Calculated properties

According to r²SCAN, a Si dangling bond (backed by one Ge, one O and one Si) near the interface of SiO2 on Si0.5Ge0.5(001) strained to Si (0.7 Å into the Si0.5Ge0.5 from interface 2, total charge -1, reaction: Si-H + H in a bond of the channel → bare Si + H2) (remark: one path at one site in one model; the bonds that change differ from those named; the products have a lower arrangement; only H's modes are counted, with one too many at the saddle; the same calculation in HSE06 missed its lab check) has a zero-point correction to the forward barrier (with hydrogen) of -0.086 eV, a zero-point correction to the forward barrier (with deuterium) of -0.061 eV, a zero-point correction to the reverse barrier (with hydrogen) of -0.063 eV, a zero-point correction to the reverse barrier (with deuterium) of -0.045 eV, a zero-point correction to the reaction energy (with hydrogen) of -0.022 eV and a zero-point correction to the reaction energy (with deuterium) of -0.016 eV.
According to harmonic transition-state theory on rev-vdW-DF2, the reaction AlH2(EtCp)* → AlH2* + (EtCp)* on Al/Ru-terminated RuAl(110) (remark: this method missed its lab check on barriers; an adsorbate's ring lies on the surface, and has nearly left its metal; close to its periodic image, so may depend on the cell's size; the barrier may be too low, as DFT didn't follow the whole path) has a log10 of the forward rate constant in s⁻¹ (200 °C) of -0.1, a log10 of the forward rate constant in s⁻¹ (300 °C) of 2.3 and a log10 of the forward rate constant in s⁻¹ (400 °C) of 3.9.
According to optB88-vdW on rev-vdW-DF2 geometries, an ordered monolayer of the carboxylic acid C7H6O2 (R-COOH → RCOO* + H*, R = phenyl, H* on a surface anion) on bare MgO(100) (4.55 molecules per nm², 2 per cell) (remark: not checked against measurements) has a reaction energy per molecule (from the uncoated surface and the gas, negative if favourable) of -1.99 eV.
According to r²SCAN+rVV10, BCl3 on unpassivated amorphous Al2O3 (coverage 0.90 per nm², intact) (remark: one small patch, and a learned potential made the glass; at best metastable, as a reacted form is lower in r2SCAN+rVV10; a bond of the surface opens) has a net Bader charge on the adsorbate of -0.03 e and a vacuum level shift on adsorption of 0.28 eV.
At the DD-PBE0 level, hydrogen interstitial defect in a-Ga-Zn-O, Ga/Zn = 1/5 (150-atom sample no. 2, Fermi level at the conduction band minimum, against ½H2) (remark: a learned potential made the glass; not checked against measurements; includes a lasting rearrangement of the glass) shows a formation energy at the most stable site (charge -1, as a hydroxyl beside two trapped electrons) of -0.50 eV.
According to PBEsol on HSE06 geometries, a C dopant on an O site adjacent to a Zr dopant on a Hf site in monoclinic HfO2 (#14) (charge +1, spin 1/2, on the O site with 3 Hf at a mean 2.08 Å, about C1 symmetry, nucleus: Zr with 6 O at 2.08 to 2.22 Å and 1 C at 2.14 Å, part of the defect, 2.14 Å from the atom with the most spin) has a quadrupole coupling eQVzz/h of ⁹¹Zr of 55.1 MHz and a net spin on the atom (in its Voronoi cell) of 0.035 electrons.
According to HSE06 on r²SCAN+rVV10 geometries, polar Pca2₁ HfO2 containing La on 6.25% of cation sites together with compensating O-site vacancies on 1.56% of O sites (clamped to the polar phase's (001) plane at -2% biaxial strain, in its own lowest orientation, one quasi-random Hf30La2O63 cell) (remark: not checked against measurements) has an energy relative to the polar Pca21 film of -33.1 meV per formula unit.
According to r²SCAN+rVV10, the reaction As-Se + NH3 → As-NH2 + H-Se of one molecule with one As-Se bond in non-crystalline As2Se3 (at one 2.5 Å bond picked as typical, with the attacked As bonded to 3 Se, and the leaving Se to 2 As at an angle of 88° to the bond) (remark: not checked against measurements; a learned potential made the glass) has an energy of the molecule beside the bond before it reacts (relative to the free gas and the empty glass) of 0.00 eV.
According to r²SCAN, an In atom (with a share of the trapped electrons; neighbours O at 2.31, 2.39, 2.41 and 2.45 Å; nearest metal Ga at 3.32 Å; 2.78 Å from the defect) at interstitial H (charge -1; as a hydroxyl; nearest metals Zn at 2.4 Å, Ga at 2.6 Å, In at 2.7 Å, In at 2.8 Å and Ga at 3.0 Å) in amorphous In-Ga-Zn oxide (In:Ga:Zn = 2:3:1) (remark: a learned potential made the glass; it may ionize in a larger cell; metals trap two of the electrons, and in HSE06 such forms are almost never as stable as charge +1) has a gain of s electrons in the atom's sphere (relative to the same atom without the defect) of 0.33.
According to LDA on r²SCAN+rVV10 geometries, a freestanding (-111)-oriented monoclinic HfO2 (P21/c) thin film with a thickness of 6 cation layers (with 2 H2O taken up on each face, doped with 1 La for Hf and 1 interstitial H per 44 Å² cell, dopants in the second cation layer) (remark: the same calculation in r2SCAN+rVV10 missed its lab check) has a segregation energy from the film's middle (negative if favorable) of -0.156 eV per La.
At the r²SCAN+rVV10 level, 5-atom Fe cluster on the Ti(0001) surface (lowest form found, unreacted with the surface) (remark: this method missed its lab check; a larger cell may hold a lower, longer shape; rests on an intact structure that is metastable against reacting with the surface; the slab's magnetism may be an artefact; its magnetic state differs between methods) shows an energy to split into adsorbed clusters of 3 and 2 atoms of 0.66 eV.
According to HSE06 ΔSCF on r²SCAN+rVV10 geometries, a surface F atom (bonded to Si of the adsorbate; 0.1 Å above the adsorbate-free surface's top heavy atom) beside reacted SiH2I2 (split into FH2ISi (with F from the slab, with no bond to the surface) and I (on Zn)) on fluorinated wurtzite ZnO(10-10), with 11.9 F per nm² (coverage 0.75 per nm²) (remark: its lab check passed, but had no case like this; the surface is metastable, as it has a lower form; other products may be lower) has a core-level F 1s binding energy (from the vacuum level of the adsorbate-free surface, calibrated to one measured line) of 692.67 eV.
At the HSE06 at r²SCAN's lattice level, an Al dopant on a Ge site adjacent to a Si dopant on a Ge site in quartz-type GeO2 (charge -1, C1 symmetry, local vibrational mode: the highest of 11, mainly a stretch of O-Si) (remark: its lab check passed, but had no case like this) shows a harmonic wavenumber of 1107 cm-1.
According to RPBE on rescaled r²SCAN geometries, cleavage fracture on (11-20) planes in hexagonal AlTi2C (#194) (MAX-phase structure, cut between atomic planes 1.53 Å apart, with Ti, Al and C outermost on both sides) (remark: not checked against measurements; may depend on the slab's thickness) has a relaxed work of separation (both faces together, in the 1×1 cell) of 4.43 J/m².
At the PBEsol level, grain boundary diffusion of Ti along the Σ5 (210)[001] symmetric tilt grain boundary in fcc Rh (remark: the same calculation in r2SCAN missed its lab check) shows a segregation energy from its most stable site in bulk Rh (negative if bound) of -0.08 eV.
According to RPBE on rescaled PBEsol geometries, the (3 3 -2) facet of MoSi2 (C11b structure, unreconstructed, vicinal to (110), third lowest-energy edge termination in PBEsol at midway chemical potentials, whose least coordinated atom is Mo with 5 neighbours, with 1 fewer Si atom per period than the crystal and its terraces would have) (remark: not checked against measurements) has a work function of 3.65 eV.